First-principles data

At the DFT-r2SCAN level, Li2P3 (C2/m) shows an effective mass of electrons of 0.36 m_e.
At the r²SCAN+rVV10 level, C24H18BrCo2KO8 (P-1) shows an effective mass of electrons of 2.40 m_e.
According to r²SCAN+rVV10, AgScTe2 (P-42_1m) has an effective mass of electrons of 1.00 m_e.
At the DFT-r2SCAN level, Cs3Mg2H7 (I4/mmm) shows an effective mass of electrons of 0.75 m_e.
According to DFT-r2SCAN, ordered Ba0.5Ca0.5O (Pnma) has an effective mass of electrons of 0.76 m_e.
According to DFT-r2SCAN, LiBaMg2AlSi3O10F2 (P1) has an effective mass of electrons of 0.56 m_e.
At the DFT-r2SCAN level, RbK2H3 (P-3m1) shows an effective mass of electrons of 0.53 m_e.
At the r²SCAN+rVV10 level, Cs2SeI4 (I4/mmm) shows an effective mass of electrons of 0.56 m_e.
At the r²SCAN+U level, NaLiNi2F6 (R3) shows an effective mass of electrons of 6.90 m_e.
At the DFT-r2SCAN level, MgSn(SO4)2 (C2/m) shows an effective mass of electrons of 1.50 m_e.
At the r²SCAN+U level, RbBa2V2F11 (I4/mmm) shows an effective mass of electrons of 25.00 m_e.
According to r²SCAN+rVV10, NpSeBr (Pmmn) has an effective mass of electrons of 5.10 m_e.
According to r²SCAN+rVV10, Zn(NH3)CO3 (Pna2_1) has an effective mass of electrons of 0.61 m_e.
At the r²SCAN+U level, MgFeGeO4 (Imma) shows an effective mass of electrons of 0.41 m_e.
According to r²SCAN+rVV10, CsRbGeSe3 (C2/m) has an effective mass of electrons of 1.20 m_e.
According to DFT-r2SCAN, MoMn2P12 (C2/c) has an effective mass of electrons of 0.80 m_e.
According to r²SCAN+U, KFe2O4(O2) (P-1) has an effective mass of electrons of 6.50 m_e.
According to r²SCAN+rVV10, TaC2H6TeCl5 (Cmc2_1) has an effective mass of electrons of 8.90 m_e.
According to r²SCAN+rVV10, Cs2SCl6 (Fm-3m) has an effective mass of electrons of 0.66 m_e.
At the DFT-r2SCAN level, TlTaTeO6 (P312) shows an effective mass of electrons of 0.68 m_e.
According to r²SCAN+rVV10, C15H11Cl2NOS (P-1) has an effective mass of electrons of 4.20 m_e.
According to DFT-r2SCAN, K3TcH8 (I-42m) has an effective mass of electrons of 1.50 m_e.
At the DFT-r2SCAN level, MgTiMoO6 (P4_2nm) shows an effective mass of electrons of 1.80 m_e.
According to DFT-r2SCAN, AmTi2O6 (C2/m) has an effective mass of electrons of 6.40 m_e.